Simulation summary

orthorhombic Hf₃CN₂ (Cmcm); PET-OMat-S (machine-learned potential); polycrystalline shear modulus in the Voigt-Reuss-Hill approximation 161.9 GPa; VRH-averaged elastic modulus E 399.3 GPa; highest Γ-point phonon frequency of the simulation cell 597.0 cm⁻¹; energy relative to the I4/mmm ordering -2.285 meV per atom; Poisson's ratio (Voigt–Reuss–Hill average) 0.233; longitudinal wave velocity of the polycrystalline aggregate 5.912 km s⁻¹
rhombohedral NaTiNBr (R3m), (112̄0) in-plane biaxial strain of +2%, no out-of-plane cell relaxation; PBE; mean Fermi speed 1.810 10⁵ m/s; maximum atom-resolved spin moment 1.046 Bohr magnetons